Task: estimate the r²SCAN result for O substituting for N (site 4 of 7) in Sc4Al3N7 [Cm] (1 in 21).
Answer: unit-cell parameter a 10.11 Å, b 3.045 Å, lattice parameter c 9.220 Å, average distance from the impurity site to the 6 nearest atoms 2.229 Å and relative change in volume per atom -0.275 %

Task: estimate the r²SCAN result for La substituting for Ba in BaCu2S2 [I4/mmm] (1 in 5).
Answer: unit-cell parameter a 3.851 Å, lattice parameter c 12.59 Å, average distance from the impurity site to the 8 nearest atoms 3.183 Å and relative change in volume per atom -2.253 %

Task: estimate the r²SCAN result for a gallium dopant on a germanium site in orthorhombic GeMgN2 (1 in 8).
Answer: unit-cell parameter a 5.517 Å, b 6.620 Å, lattice parameter c 5.175 Å, average distance from the impurity site to the 4 nearest atoms 1.933 Å and relative change in volume per atom 0.639 %

Q: What does r²SCAN give for a selenium dopant on a sulfur site in orthorhombic AgHS [Ama2, No. 40] (1 in 8)?
A: The unit-cell parameter a is 6.042 Å, the b is 6.316 Å, the lattice parameter c is 5.694 Å, the mean dopant–nearest-neighbour distance is 1.470 Å and the relative change in volume per atom is 1.550 %.